Computed values

| formula | space group | case | theory | remark | mean electron mass [electron masses] |
|---|---|---|---|---|---|
| Br$_3$Cs$_2$I$_3$Pb$_2$ | Cmmm, orthorhombic | (010) in-plane biaxial strain of +1.5% | PBEsol | - | 0.16 |
| α-cristobalite-like CO$_2$ | - | -3.6% biaxial (001) strain at constant perpendicular cell length | PBEsol | - | 0.83 |
| AlCu$_3$In$_2$O$_6$ | C2/m, monoclinic | - | PBE | - | 0.52 |
| W3MoS8 | Pmm2 | -0.8% biaxial strain in the (010) plane | GFN1-xTB (tight binding) | doubtful | 1.28 |